Computed values

formula & case & functional & remark & log10 of the rate constant of the reaction from the adsorbed state in s⁻¹ (250 °C) \\
\hline
amorphous SiO2 functionalized with 4.1 Si-CH3 groups per square nanometer & reaction MoCl5 → MoCl4* + Cl* (opening one of the surface's Si-O bonds), at a gas pressure of 10 Pa, in a 1.45 nm² simulation cell & transition-state theory on optB88-vdW//r²SCAN+rVV10 & r2SCAN+rVV10 missed its lab check on sticking probabilities; may include the release of crowding strain; one patch of a glass that a learned potential made; the slab may have a lower form; with estimated vibrations & -6.0 \\
amorphous HfO2 with 6.7×10¹⁴ OH/cm² & reaction O-[C3H9Si]* + Hf(NEtMe)4 → O-Hf(NEtMe)3* + [C3H9Si]NEtMe (Hf(NEtMe)4 = tetrakis(ethylmethylamido)hafnium) at a full inhibitor layer of (dimethylamino)trimethylsilane (bound by SiMe3(NMe2) + H* → SiC3H9* + C2H7N; 2.5 per nm²), at a gas pressure of 10 Pa, in a 1.19 nm² simulation cell & transition-state theory on HSE06-D3(BJ)//r²SCAN+rVV10 & not checked against measurements; one patch of a glass that a learned potential made; with estimated vibrations & -19.1 \\